PtNiCu$_{3}$(010) [Imm2], 7.0 Å thin film by r²SCAN => average nearest-neighbor distance 2.454 Å, slab thickness d between the centres of the outermost atoms 5.355 Å, shortest nearest-neighbor distance 2.392 Å
BaIrSO [P21/m] by r²SCAN (remark: doubtful: the cell and its end members may not have kept one structure) => ΔH$_{mix}$ relative to BaIrO$_{2}$ (Cmcm) and BaIrS$_{2}$ (Cmcm) 59.97 meV atom⁻¹
Au8In3 [C2/m], neutral Au vacancy (site 4 of 4), 33-atom cell by TM => electronic density of states near the Fermi level (within about 0.4 eV) 0.314 states/eV per atom
Hf$_{2}$ZrS$_{3}$Se$_{3}$ [Cm] by LDA (remark: doubtful: it includes the strain energy of another functional's geometry) => formation energy from the elements -1.6 eV/atom
CuAuAg$_{3}$ [C2/c] by MACE-MPA-0 (machine-learned potential) => compression modulus 97 GPa
Sr$_{2}$PdAg, slab cut parallel to the (110) plane, approximately 13 Å thick by LDA (remark: doubtful) => electronic density of states near the Fermi level (within about 0.2 eV) 0.514 states/eV per atom
In$_{3}$GaSeS$_{3}$ [Pm], neutral indium monovacancy ($\mathrm{V_{In}}$) (next to 1 In, 2 S and 1 Se), supercell of 32 atoms by r²SCAN => total magnetization of the cell 1 μ_B, maximum atom-resolved spin moment 0.492 μ_B
Ag$_{2}$Cu [C2/m], cadmium incorporated on the silver sublattice ($\mathrm{Cd_{Ag}}$) (site 3 of 3), substituted fraction x = 1/24 by SG4 (remark: doubtful: it includes the strain energy of another functional's geometry) => substitutional energy -0.3 eV
Ba$_{2}$TlPCl$_{2}$(11$\bar{2}$0) [P$\bar{6}$m2], 4.4 Å thin film by r²SCAN => ionisation energy 3.0 eV
LaCu$_{4}$Ga$_{6}$ [P$\bar{6}$m2], neutral antisite lanthanum on the copper sublattice ($\mathrm{La_{Cu}}$) (8-fold site), 33-atom cell, μ$_{i}$ = μ$_{i}$(pure element) by optB88-vdW (remark: doubtful: it includes the strain energy of another functional's geometry) => formation enthalpy 2.7 eV
SrCoN$_{2}$ [Cmce] by GGA-PBEsol => calculated band gap E$_{g}$ 0.0 eV
BaSi2 [P4332], (001) surface, 15.0 Å film by PET-OMat-S (machine-learned potential) => γ$_{surf}$ 0.5 J/m^2
CrMn2Ni [Fm-3m], (110) surface, 6.0 Å film by GGA-PBEsol (remark: doubtful) => calculated band gap E$_{g}$ 0.0 eV
Sr$_{3}$AlO [Pm$\bar{3}$m], nitrogen incorporated on the oxygen sublattice ($\mathrm{N_{O}}$), substituted fraction x = 1/8 by vdW-DF-cx => electronic density of states near the Fermi level (within about 0.4 eV) 0.703 states/eV per atom
MgTi$_{2}$O$_{4}$ [R3m], sulfur incorporated on the oxygen sublattice ($\mathrm{S_{O}}$) (site 4 of 4), substituted fraction x = 1/16 by GGA-PBEsol => electronic density of states near the Fermi level (within about 0.4 eV) 0.510 states/eV per atom
Rb$_{2}$CuVS$_{4}$(010) [Fddd], 6.6 Å thin film by GGA-PBEsol => ionisation energy 4.3 eV
RuAsO$_{4}$ [I4$_{1}$md], sulfur incorporated on the oxygen sublattice ($\mathrm{S_{O}}$) (next to 2 As and 1 Ru), substituted fraction x = 1/16 by HSE06 (remark: doubtful: it includes the strain energy of another functional's geometry) => substitutional energy 3.2 eV
Cd$_{2}$Zn$_{2}$S$_{3}$Te(11$\bar{2}$0) [R3m], 8.1 Å thin film by GAM => ionisation energy 5.5 eV
Cu$_{3}$FeS$_{4}$ [I$\bar{4}$2m] by SOGGA => electronic density of states near the Fermi level (within about 0.4 eV) 0.616 states/eV per atom, DOS spin polarization near E$_{F}$ 16.84 %, maximum atom-resolved spin moment 2.424 μ_B
ordered Ta$_{2}$Ge$_{0.5}$Si$_{0.5}$(101) [P4/mcc], 3.9 Å thin film by rev-vdW-DF2 => electronic density of states near the Fermi level (within about 0.2 eV) 0.857 states/eV per atom
ReCr$_{2}$O$_{6}$(101) [P4$_{2}$/mnm], 8.0 Å thin film by r²SCAN => average nearest-neighbor distance 1.870 Å, slab thickness d between the centres of the outermost atoms 6.908 Å, shortest nearest-neighbor distance 1.826 Å
ordered Sr$_{0.75}$Ca$_{0.25}$Se [Pm$\bar{3}$m] by GGA-PBEsol => harmonic mean of the directional hole effective masses 0.389 m₀, G$_{VRH}$ 30.25 GPa, VRH Young's modulus 74.68 GPa, Γ-point frequency of the computational cell's topmost phonon branch 161.0 cm^-1, ΔH$_{mix}$ relative to SrSe (Fm$\bar{3}$m) and CaSe (Fm$\bar{3}$m) 18.05 meV atom⁻¹, ν (Hill average) 0.235
YbZnSn [P63mc], (10-10) surface, 15.9 Å film by HSE06 => work function 4.4 eV
Mg$_{4}$Rh$_{2}$AuCu [R$\bar{3}$m], neutral rhodium monovacancy ($\mathrm{V_{Rh}}$), 32-atom cell, μ$_{i}$ = μ$_{i}$(pure element) by MACE-MPA-0 (machine-learned potential) => formation enthalpy 0.9 eV
Cs2ZnSi [Cmcm] by HLE17 => calculated largest E$_{g}$ near the Fermi energy 0.972 eV, calculated gap between the highest occupied and lowest unoccupied levels 0.972 eV
AlSiO$_{3}$ [P$\bar{3}$1m] by LAK => formation energy from the elements -2.8 eV/atom
1T'-TaTe$_{2}$ [C2/m] by r2SCAN+SOC => electronic density of states near the Fermi level (within about 0.4 eV) 0.372 states/eV per atom
MgRuIrSn(110) [F$\bar{4}$3m], 8.9 Å thin film by HSE06 => work function 4.5 eV
Yb$_{2}$Co$_{3}$NiSi$_{4}$ [C222] by TM (remark: doubtful: it includes the strain energy of another functional's geometry) => ΔH$_{mix}$ relative to YbNi$_{2}$Si$_{2}$ (I4/mmm) and YbCo$_{2}$Si$_{2}$ (I4/mmm) 5.118 meV atom⁻¹
Hf2PdS6 [P-1] by PET-MAD-S 1.6 (machine-learned potential) => atomic volume 22 A^3/atom
In$_{3}$GaAs$_{3}$Sb [R3m], iron incorporated on the gallium sublattice ($\mathrm{Fe_{Ga}}$), substituted fraction x = 1/4 by r²SCAN => substitutional energy 1.7 eV
AgCl [R3m] by PET-OMAD-S (machine-learned potential) => formation energy from the elements -0.4 eV/atom; vs experiment: AgCl (cubic, Fm-3m): formation enthalpy -0.6581 eV/atom (298 K)